First-principles data

NbCo4Al in F-43m by optB86b-vdW -> density of states within about 0.4 eV of the Fermi energy 1.351 states/eV per atom, spin polarization around the Fermi energy -5.64 %, maximum local spin moment 0.107 μ_B
UIr2Ge2 in I4/mmm, Pd substituting for Ir, 1 in 10 by DFT-LDA (remark: not the ground state) -> density of states within about 0.4 eV of the Fermi energy 1.619 states/eV per atom, spin polarization around the Fermi energy 62.17 %, net magnetic moment of the simulation cell (spin only) 10.7 μ_B, maximum local spin moment 1.903 μ_B
AgGa6Sn in No. 123, neutral Ga antisite on the Ag site, 32 atoms/cell by HSE06 hybrid DFT (remark: doubtful) -> density of states within about 0.4 eV of the Fermi energy 0.321 states/eV per atom
AuIn6Sr2 in No. 164 by HSE12s -> density of states within about 0.4 eV of the Fermi energy 0.460 states/eV per atom
AuCuGa2La in No. 67, Au-site Zn, 1-in-6 replacement by HISS -> density of states within about 0.4 eV of the Fermi energy 0.406 states/eV per atom
V2MoB6 in P6/mmm, W substituting for V, 1 in 6 by BLYP -> density of states within about 0.4 eV of the Fermi energy 0.463 states/eV per atom
Al3NiPt2Ti3 in No. 189 by GGA-PBEsol -> density of states within about 0.4 eV of the Fermi energy 0.649 states/eV per atom, highest Gamma-point phonon wavenumber of the calculated cell 357.4 cm^-1
Al8AsP3Sb4 in R-3m by r2SCAN meta-GGA -> density of states within about 0.4 eV of the Fermi energy 0.319 states/eV per atom, Al2AsSb–Al2PSb mixing energy (R-3m endmembers as reference) 2.904 meV/atom
Fe2InZr2 in No. 127, Zr-site Na, 1-in-12 replacement by GGA-PBEsol -> density of states within about 0.4 eV of the Fermi energy 0.950 states/eV per atom, spin polarization around the Fermi energy -21.30 %, net magnetic moment of the simulation cell (spin only) 16.16 μ_B, maximum local spin moment 1.799 μ_B
BaIrTa in No. 129 by GGA-PBEsol -> density of states within about 0.4 eV of the Fermi energy 0.895 states/eV per atom
CoCrIr2 in No. 123 by r2SCAN meta-GGA (remark: doubtful) -> density of states within about 0.4 eV of the Fermi energy 0.848 states/eV per atom, spin polarization around the Fermi energy -30.51 %, isotropic shear modulus μ (Hill approximation) 140.8 GPa, Young's modulus (Voigt–Reuss–Hill average) 343.6 GPa, maximum local spin moment 2.752 μ_B, Hill-averaged Poisson ratio 0.220
Ni4PdPt2 in No. 160, Ni-site Al (next to 9 Ni and 3 Pd), with 6.25% aluminum by r2SCAN meta-GGA -> density of states within about 0.4 eV of the Fermi energy 0.810 states/eV per atom, spin polarization around the Fermi energy -54.72 %, net magnetic moment of the simulation cell (spin only) 14.31 μ_B, maximum local spin moment 1.062 μ_B
Pt2ScY in No. 11, Pt-site Ag (10-fold site), 1-in-16 replacement by OFR2 -> density of states within about 0.4 eV of the Fermi energy 0.544 states/eV per atom
B2La5N4O2 in No. 2 by OFR2 -> density of states within about 0.4 eV of the Fermi energy 0.254 states/eV per atom
CrMn4W in No. 216, Cr-site Cu, 1-in-4 replacement by HISS (remark: doubtful: the cells may be in different spin or electronic states, so their differences needn't come from the stated change) -> density of states within about 0.4 eV of the Fermi energy 0.281 states/eV per atom
Au4Ga3La2Sb in No. 115, neutral Ga antisite on the Au site (site 2 of 3), 30 atoms/cell by HSEsol -> density of states within about 0.4 eV of the Fermi energy 0.356 states/eV per atom